Simulation summary

[r2SCAN+rVV10] monoclinic PtMnSe4 [No. 10] (remark: metallic, and in good metals electrons carry most of the heat): ratio of bulk modulus to shear modulus = 1.63, v_l = 2.90 km/s, shear-wave speed c_s = 1.68 km/s, Debye velocity = 1.87 km/s, Debye temperature (Θ_D) = 200 K, κ_min = 0.45 W m⁻¹ K⁻¹